{"compound": "manganese(II) carbonate (MnCO₃)", "space_group": "P2/c, No. 13", "method": "r2SCAN+U and HSE06", "wavenumber of the most intense infrared band [cm^-1]": 1405, "highest infrared intensity among the vibrational modes [km/mol]": 1685, "ΣI_IR [km/mol]": 4045, "wavenumber of the highest-lying longitudinal polar phonon [cm^-1]": 1609}
{"compound": "Bi₂Ca₂O₂Se₃", "space_group": "C2/m, No. 12", "system": "p-type transport", "method": "r2SCAN + SOC", "remark": "The undoped crystal's own electrons and holes change the coefficient by 10 μV/K or more up to 10¹⁸ per cm³ at 900 K, and the second set's often at heavier doping and lower temperature too. Those values hang on the gap, and on giving electrons and holes the same relaxation time. r2SCAN usually makes a gap too narrow. HSE06 gives these bands a gap of 0.97 eV", "highest power factor normalised by the relaxation time at 300 K with a Seebeck coefficient of magnitude no less than 100 microvolts per K [×10¹⁰ W/(m K² s)]": 3.8, "highest power factor normalised by the relaxation time at 600 K with a Seebeck coefficient of magnitude no less than 100 microvolts per K [×10¹⁰ W/(m K² s)]": 22}
{"compound": "Ba₂OI₂", "space_group": "Ibam, No. 72", "method": "r2SCAN+rVV10 and r2SCAN", "wavenumber of the most intense infrared band [cm^-1]": 282, "highest infrared intensity among the vibrational modes [km/mol]": 746, "ΣI_IR [km/mol]": 1817, "wavenumber of the highest-lying longitudinal polar phonon [cm^-1]": 383}
{"compound": "HfNi5", "space_group": "F-43m", "method": "r2SCAN", "frequency-pressure slope of the highest phonon mode [cm-1/GPa]": 3.9, "Gruneisen parameter of the highest phonon mode": 1.96, "lowest Grüneisen parameter among modes from 50 cm-1 upward": 0.6, "K_0 [GPa]": 204}
{"compound": "Lu₂O₄", "space_group": "C2/m, No. 12", "system": "600 K", "method": "r2SCAN", "intragranular κ_lat along the a axis (grain size 100 nm) [W m⁻¹ K⁻¹]": 7.1, "lattice thermal conductivity along the b axis within a single 100 nm grain [W m⁻¹ K⁻¹]": 6.7, "lattice thermal conductivity κ_L of an individual 100 nm crystallite along the c axis [W m⁻¹ K⁻¹]": 5.3}
{"compound": "InIrZrMg", "space_group": "F-43m, No. 216", "method": "r2SCAN", "largest squared electromechanical coupling factor for thickness-shear vibration [%]": 1.6, "max. e31,f (clamped film) [C/m2]": 0.70, "maximum piezoelectric energy-harvesting figure of merit (FOM) [GPa]": 1.6}
{"compound": "InCuSiTe₄", "space_group": "I-4, No. 82", "system": "CB electrons", "method": "r2SCAN + SOC", "remark": "The undoped crystal's own electrons and holes change the coefficient by 10 μV/K or more up to 10¹⁸ per cm³ at 900 K, and the second set's often at heavier doping and lower temperature too. Those values hang on the gap, and on giving electrons and holes the same relaxation time. r2SCAN usually makes a gap too narrow. HSE06 gives these bands a gap of 1.51 eV", "Seebeck coefficient α for a doping density of 1e+18/cm³ at 600 K [μV/K]": -630, "Seebeck coefficient α for a doping density of 1e+19/cm³ at 600 K [μV/K]": -433, "Seebeck coefficient α for a doping density of 1e+20/cm³ at 600 K [μV/K]": -243, "Seebeck coefficient α for a doping density of 1e+21/cm³ at 600 K [μV/K]": -98}
{"compound": "AgB₄O₆F", "space_group": "C2, No. 5", "method": "r2SCAN+rVV10", "constant-volume specific heat (Cv, 298 K) [kJ/(kg K)]": 0.619}
{"compound": "K2AuSb", "space_group": "Cmcm", "method": "r2SCAN and r2SCAN+rVV10", "ε_s": 11.7}
{"compound": "Zr₃Ba₈Sb₄O₂₄", "space_group": "I4/mmm, No. 139", "system": "600 K", "method": "r2SCAN", "lattice thermal conductivity [W m⁻¹ K⁻¹]": 2.3, "k_L (no isotope scattering) [W m⁻¹ K⁻¹]": 2.3, "phonon thermal conductivity κ_ph in grains of size 100 nm [W m⁻¹ K⁻¹]": 1.9, "thermal diffusivity due to phonons [mm²/s]": 0.85, "volumetric heat capacity at constant volume [MJ/(m³ K)]": 2.66, "heat-capacity-weighted anharmonic phonon linewidth as a percentage of frequency": 4.3}
{"compound": "W₃Ca₂O₈", "space_group": "Cm, No. 8", "system": "300 K", "method": "r2SCAN+U", "intragranular κ_lat along the a axis (grain size 100 nm) [W m⁻¹ K⁻¹]": 3.7, "lattice thermal conductivity along the b axis within a single 100 nm grain [W m⁻¹ K⁻¹]": 6.7, "lattice thermal conductivity κ_L of an individual 100 nm crystallite along the c axis [W m⁻¹ K⁻¹]": 7.2}
{"compound": "SnHgCu₂SeS₃", "space_group": "Cm, No. 8", "system": "300 K", "method": "r2SCAN", "phonon frequency below which 50% of the heat is carried [cm^-1]": 24, "phonon frequency below which 90% of the heat is carried [cm^-1]": 80}
{"compound": "BaH2SiP4O14", "space_group": "P-1", "method": "r2SCAN", "largest phonon frequency in the Brillouin zone [cm^-1]": 2862, "frequency of the highest longitudinal optical (LO) mode at the Γ point [cm^-1]": 2834, "arithmetic mean of the phonon frequencies [cm^-1]": 631, "Debye temperature from the mean lattice vibrational frequency [K]": 1210, "maximum phonon gap [cm^-1]": 1441, "ZPVE [meV atom⁻¹]": 117.3}
{"compound": "Rb2SrCr2O8", "space_group": "R-3m", "method": "r2SCAN", "volume [Å^3/atom]": 15.9}
{"compound": "lithium metasilicate (Li₂SiO₃)", "space_group": "Cmc2₁, No. 36", "system": "600 K", "method": "r2SCAN", "κ_L,a [W m⁻¹ K⁻¹]": 5.2, "lattice thermal conductivity along [010] [W m⁻¹ K⁻¹]": 6.0, "κ_lat (c axis) [W m⁻¹ K⁻¹]": 7.8}
{"compound": "Mg2Si2AsP3", "space_group": "C2", "system": "at 600 K", "method": "r2SCAN", "phonon frequency below which 50% of the heat is carried [cm^-1]": 59, "phonon frequency below which 90% of the heat is carried [cm^-1]": 160}